Computed values

compound & space group & system & theory & result \\
\hline
Au$_{3}$Ag$_{4}$ & Immm & - & EAM (force field) & volume 16.8 Å³/atom \\
PdHgF$_{6}$ & R$\bar{3}$ & - & r2SCAN meta-GGA & elastic constant C33 57.50 GPa; elastic constant C44 22.84 GPa; Poisson's ratio (Hill average) 0.352; longitudinal speed of sound in a polycrystal 2.887 km/s; transverse speed of sound in a polycrystal 1.379 km/s; elastic Debye temperature 192.4 K \\
Ba$_{5}$Se$_{4}$Te & I4/m & - & GW (G0W0@r2SCAN) & theoretical smallest direct gap 3.339 eV \\
FePt$_{2}$Ga & I4/mmm & uniaxial strain ε = +2% along [001] & GGA-PBEsol & density of states within about 0.2 eV of the Fermi level 0.780 states/eV per atom; mean Fermi velocity 3.130 10⁵ m/s; spin polarisation near the Fermi level -66.01 %; largest spin moment on one atom 2.906 μB; orbital moment of the most magnetic element 0.029 μB; energy relative to the unstrained cell 2.864 meV/atom \\